the reaction Ru(tmm)(CO)3* → Ru(CO)3* + tmm* on Ru(0001) precovered with 7.5 CO per nm², 1.59 nm² cell, tmm: trimethylenemethane / harmonic transition-state theory on RPBE//rev-vdW-DF2 (remark: a lower path may have been missed; only an estimate, as no saddle converged; may be too fast, as any rise to the separated fragments isn't counted; the reactant is unbound in this method, so this means little) / log10 of the forward rate constant in s⁻¹ (200 °C) -0.7 / log10 of the forward rate constant in s⁻¹ (300 °C) 1.7 / log10 of the forward rate constant in s⁻¹ (400 °C) 3.4